Simulation summary

Task: estimate the PBE+D3(BJ) result for HfSSe in No. 156.
Answer: G_VRH 27.51 GPa, Hill Young's modulus E_H 66.57 GPa, elastic constant C11 132.3 GPa, elastic constant C12 25.53 GPa and elastic constant C13 8.70 GPa

Task: estimate the LDA result for Hf2ZrSiO8 in No. 38.
Answer: ρ_calc 8.148 g/cm3, average nearest-neighbor distance 1.900 Å, a-axis lattice constant 3.584 Å, b-axis lattice constant 6.577 Å, lattice parameter c 10.45 Å and average distance from the Si site to its 4 nearest neighbors 1.816 Å

Task: estimate the r2SCAN result for In3GaP2As2 in Cm (-1% uniaxial strain along [010]).
Answer: strain energy E_s 0.782 meV/atom and longitudinal stress in uniaxial tension (+) or compression (−) -0.957 GPa

Q: What does r2SCAN give for RuCoAl2 in No. 225?
A: The calculated band-gap energy is 0.00 eV.

Task: estimate the PBE result for LaLuTa2O8 in No. 5 (remark: doubtful).
Answer: conduction-band effective mass 1.55 m_0

Q: What does PBE+D3(BJ) give for CsCdF2I in No. 47 ((001)-plane biaxial strain: +0.5%)?
A: The volume per atom is 27.5 Å3/atom.

Task: estimate the PET-OMAD-S (machine-learned potential) result for anhydrite (calcium sulfate) (biaxially strained by +1% in the (100) plane, cell otherwise fixed).
Answer: strain energy E_s 1.321 meV/atom and mean in-plane stress (negative in compression) 1.629 GPa

Q: What does PBE+D3(BJ) give for PbSi4C7 in No. 174 ([1-100] axis strained uniaxially by +1.5%)?
A: The strain energy E_s is 4.229 meV/atom and the longitudinal stress in uniaxial tension (+) or compression (−) is 6.750 GPa.

Task: estimate the PBEsol result for Cd2LaTaN4 in I-4m2 (at 6 GPa).
Answer: a-axis lattice constant 4.502 Å, lattice parameter c 10.63 Å, ρ_calc 9.263 g/cm3 and average nearest-neighbor distance 2.188 Å

Task: estimate the PET-OMAD-S (machine-learned potential) result for MgAg2 in No. 63.
Answer: volume per atom 17.2 Å3/atom

Q: What does PBE+U give for RbGd2CuSe4 in No. 63?
A: The maximum site-projected spin moment is 6.870 μ_B.

Q: What does LAK give for tin sesquioxide in No. 14?
A: The volume per atom is 14.4 Å3/atom.

Q: What does PBE give for YMn8Ni4 in No. 139?
A: The maximum site-projected spin moment is 2.990 μ_B.

Q: What does vdW-DF-cx give for Rb2AgMnF6 in No. 225 (+1.6% uniaxial deformation along [111], cell otherwise fixed)?
A: The magnetic moment per atom is 0.40 μB/atom.

Q: What does HSE06 give for InGaPAs in No. 160?
A: The calculated band-gap energy is 0.91 eV.

Q: What does PBEsol give for AuInZr2O6 in Pmm2?
A: The conduction-band effective mass is 0.51 m_0.